Simulation summary

pristine W(110), C atom (in CF; bonded to F, and to 4 W of the surface) of reacted CF2 (split into CF (on W) and F (on W)), surface concentration Γ = 0.88 nm⁻²
functional: r²SCAN+rVV10
remark: other products may be lower
d_C-F: 1.36 Å
length of the shortest bond from carbon to surface tungsten: 2.09 Å
longest C–W bond length to the surface: 2.51 Å
Δz above the uppermost heavy atom of the adsorbate-free surface: 1.3 Å

pristine Cu(111), C atom (bonded to 3 F and I) of intact adsorbed CF3I, surface concentration Γ = 1.14 nm⁻²
functional: r²SCAN+rVV10
d_C-F: 1.33 Å
d_C-I: 2.32 Å
Δz above the uppermost heavy atom of the adsorbate-free surface: 3.6 Å

pristine Al(111), C atom (in C4F4; bonded to 2 F and C, and to Al of the surface) of reacted hexafluorobutadiene (split into 2 × F (on Al) and C4F4 (on Al)), surface concentration Γ = 0.91 nm⁻²
functional: r²SCAN+rVV10
remark: other products may be lower
d_C-F: 1.40 Å
internuclear distance of the carbon-carbon bond: 1.48 Å
C–Al(surf) bond length: 2.08 Å
Δz above the uppermost heavy atom of the adsorbate-free surface: 2.3 Å

bare β-Si3N4(0001), C atom (in C4F5; bonded to F and 2 C; one of 2 alike) of reacted octafluorocyclobutane (split into C4F5 (on N and Si) and 3 × F (on Si)), coverage 0.67 per nm²
functional: r²SCAN+rVV10
remark: the surface is metastable, as it has a lower form; other products may be lower
d_C-F: 1.30 Å
C-C bond length (min): 1.35 Å
longest C-C bond distance: 1.45 Å
Δz above the uppermost heavy atom of the adsorbate-free surface: 2.9 Å